monoclinic AgCd2InS4 (Cm)
functional: r²SCAN's bands fitted to HSE06's (with spin-orbit coupling)
bandgap of the input band structure (HSE06 with SOC): 1.26 eV

monoclinic AgMg2InSe4 (Cm)
functional: r²SCAN's bands fitted to HSE06's (with spin-orbit coupling)
bandgap of the input band structure (HSE06 with SOC): 1.15 eV

chalcopyrite BeGeP2
functional: r²SCAN's bands fitted to HSE06's (with spin-orbit coupling)
bandgap of the input band structure (HSE06 with SOC): 1.57 eV

orthorhombic ZnInAsSe (Pmn2_1), temperature: 600, bands: hse06, carriers: holes, doping: 19
functional: r²SCAN's bands fitted to HSE06's (with spin-orbit coupling)
bandgap of the input band structure (HSE06 with SOC): 1.07 eV

triclinic Tl2SiSe3 (P-1)
functional: r²SCAN's bands fitted to HSE06's (with spin-orbit coupling)
bandgap of the input band structure (HSE06 with SOC): 1.96 eV

rhombohedral Cu3Mg2SbO6 (R-3c)
functional: r²SCAN's bands fitted to HSE06's (with spin-orbit coupling)
bandgap of the input band structure (HSE06 with SOC): 2.50 eV

tetragonal ZnBeSe2 (I-42d)
functional: r²SCAN's bands fitted to HSE06's (with spin-orbit coupling)
bandgap of the input band structure (HSE06 with SOC): 3.46 eV

rhombohedral CsLaTe2 (R-3m)
functional: r²SCAN's bands fitted to HSE06's (with spin-orbit coupling)
bandgap of the input band structure (HSE06 with SOC): 1.91 eV

monoclinic Cs3Bi7Se12 (Cm)
functional: r²SCAN's bands fitted to HSE06's (with spin-orbit coupling)
bandgap of the input band structure (HSE06 with SOC): 0.58 eV

hexagonal Ba3Co(CN)3 (P6_3/m)
functional: r²SCAN's bands fitted to HSE06's (with spin-orbit coupling)
bandgap of the input band structure (HSE06 with SOC): 1.18 eV

tetragonal AgZn2GaTe4 (I-42m)
functional: r²SCAN's bands fitted to HSE06's (with spin-orbit coupling)
bandgap of the input band structure (HSE06 with SOC): 1.63 eV

kesterite Ag2ZnGeS4 (I-4)
functional: r²SCAN's bands fitted to HSE06's (with spin-orbit coupling)
bandgap of the input band structure (HSE06 with SOC): 2.16 eV